With r²SCAN, we obtain for triclinic GdTa3O9 (gadolinium tantalum oxide) (P-1, no. 2) a largest spin moment within a sphere of 6.87 μB. Calculations on monoclinic intermetallic Mn2Rh3Ir2 (C2/m, no. 12) with r²SCAN yield a largest spin moment within a sphere of 3.62 μB. Calculations on tetragonal ZrTi2AuN (zirconium titanium gold nitride) (P4/mmm, no. 123) with r²SCAN yield a largest spin moment within a sphere of 0.38 μB and a best other order less best altermagnet of -39 meV per magnetic atom. With r²SCAN, we obtain for orthorhombic FeAsSe (Pmn21, no. 31) a largest spin moment within a sphere of 1.16 μB, a mean spin splitting in the top 1 eV of filled states of 0.073 eV, a mean spin splitting in the bottom 1 eV of empty states of 0.071 eV, a largest spin polarisation of a current of 9 % and a best other order less best altermagnet of 7.3 meV per magnetic atom. With r²SCAN, we obtain for tetragonal BaGd2PtO5 (barium gadolinium platinum oxide) (P4/mbm, no. 127) a largest spin moment within a sphere of 6.84 μB, a mean spin splitting in the top 1 eV of filled states of 0.015 eV, a mean spin splitting in the bottom 1 eV of empty states of 0.013 eV and a best other order less best altermagnet of -0.1 meV per magnetic atom. With r2SCAN+rVV10, we obtain for monoclinic Na2PaTe3 (sodium protactinium telluride) (C2/m, no. 12) a largest spin moment within a sphere of 1.07 μB. With r2SCAN+rVV10, we obtain for orthorhombic MnGaSn2S5 (manganese gallium tin sulfide) (Cmc21, no. 36) a largest spin moment within a sphere of 3.72 μB and a best other order less best altermagnet of -19 meV per magnetic atom. With r²SCAN, we obtain for tetragonal intermetallic V5Zn2 (I4/mmm, no. 139) a largest spin moment within a sphere of 1.70 μB.